Calculated properties

Formula, Symmetry, Functional, Incompressibility [GPa]
VRb₂Se₃, "Cmcm, orthorhombic", r2SCAN+rVV10, 26
AlCdKP₂, "P2/m, monoclinic", r2SCAN, 46
CuNaS₂, "C2/m, monoclinic", r2SCAN, 38
V₅Lu₆SiO₂₄, "I4̄m2, tetragonal", r2SCAN+U, 150